Simulation summary

Calculations on the (1 0 0) surface plane of In$_{3}$Al$_{2}$AsSb$_{4}$ (I$\bar{4}$m2) (8.9 Å film) with HSE06 yield an average nearest-neighbor distance ⟨d$_{NN}$⟩ of 2.680 Å, a slab thickness between the outermost nuclei of 7.835 Å and a shortest nearest-neighbor distance of 2.439 Å.
With r2SCAN, we obtain for a $\mathrm{I_{Se}}$ center in Hf$_{5}$Se$_{4}$ (I4/m) (1 in 12) a near-Fermi-level density of states (DOS, window half-width ≈ 0.4 eV) of 0.443 states/eV per atom.